Computed values

Task: estimate the vdW-DF-cx result for monoclinic Ge2 Mo1 Si2 Ti1 (C2).
Answer: density of states within about 0.2 eV of the Fermi energy 0.456 states/eV per atom

Task: estimate the PBEsol result for the (010) face of FeB-type TiSi (Pnma) (3.6 Å thick film).
Answer: density of states within about 0.2 eV of the Fermi energy 0.858 states/eV per atom

Task: estimate the PBE result for monoclinic Al1 Ga1 In1 O6 Sc1 (Cm) (remark: doubtful).
Answer: hole effective mass (harmonic mean over directions) 3.040 m0

Q: What does PET-OMAD-S (machine-learned potential) give for the (110) surface of TiTaSi4 (C2/m) (6.9 Å film)?
A: The surface energy per unit area is 2.03 J m-2.

Task: estimate the SevenNet-0 (machine-learned potential) result for the (010) face of monoclinic Ge1 N2 O1 Si1 (Cc) (8.5 Å thick film).
Answer: surface energy per unit area 1.76 J m-2

Task: estimate the optB88-vdW result for a niobium substitutional on hafnium (site 1 of 2) in D024 HfPt3 (P63/mmc) (1 out of 8).
Answer: density of states within about 0.4 eV of the Fermi energy 0.280 states/eV per atom

Q: What does PET-OMAD-S (machine-learned potential) give for a bismuth substitutional on niobium in trigonal C4 Nb1 Ta1 W2 (P3m1) (1 out of 4)?
A: The ΔE_sub is 7.55 eV.

Q: What does LDA give for monoclinic Cd1 Hg1 Mg3 S1 Se4 (Pm)?
A: The me* is 0.09 m0.

Task: estimate the r²SCAN0 result for a chlorine substitutional on sulfur (site 1 of 2) in trigonal Al4 S2 Se1 Te1 (P3m1) (1 out of 8).
Answer: calculated E_LUMO − E_HOMO 0.000 eV

Task: estimate the LDA result for the (10-10) face of trigonal Mo1 N2 Ta1 (P-3m1) (7.4 Å thick film).
Answer: density of states within about 0.2 eV of the Fermi energy 0.390 states/eV per atom

Q: What does r2SCAN give for the (0001) surface of α-quartz SiO2 (P3221) (16.3 Å film)?
A: The surface energy per unit area is 2.57 J m-2.
When SiO2 (quartz, P3121) is measured, the mean surface energy is 0.78 J/m² (powder).

Q: What does LDA give for a neutral hafnium vacancy in rhombohedral C2 Hf1 Si1 (R3m) (28-atom supercell, elemental reference states) (remark: doubtful: it includes the strain energy of another functional's geometry)?
A: The formation enthalpy is 7.87 eV.

Q: What does PBEsol give for monoclinic La1 O8 Ta2 Y1 (P2)?
A: The average bond length from Y to its 8 closest atoms is 2.389 Å and the average bond length from La to its 8 closest atoms is 2.461 Å.

Q: What does r2SCAN give for the (11-20) surface of Al2SbP (R3m) (6.2 Å film)?
A: The ionization energy is 5.26 eV.

Task: estimate the LDA result for a silver substitutional on nickel (site 2 of 2) in tetragonal Al4 Ni3 Pt1 (P4/mmm) (with 16.7% silver).
Answer: density of states within about 0.4 eV of the Fermi energy 0.371 states/eV per atom

Q: What does PBE give for a neutral Ni vacancy in TiNiSi4 (R-3m) (24-atom cell)?
A: The density of states within about 0.4 eV of the Fermi energy is 0.406 states/eV per atom.